formula, space group, system, theory, result
Sn3Ge7Si2, No. 5, "neutral Ge vacancy (site 6 of 6), 36-site supercell, all Δμ = 0 relative to the elemental phases", r²SCAN, ΔEf 2.82 eV
Y5Ni2Bi, Fmmm, -, vdW-DF2, DOS within ~0.4 eV of EF 1.076 states/eV per atom
HfVAu4, No. 123, "(110) facet, d_slab = 4.9 Å", HSE, magnetic moment per atom 0.46 μ_B/atom
ordered Ni2Ge0.5Si0.5, No. 99, "neutral Si vacancy, 24-atom supercell", GGA-PBEsol, DOS within ~0.4 eV of EF 0.609 states/eV per atom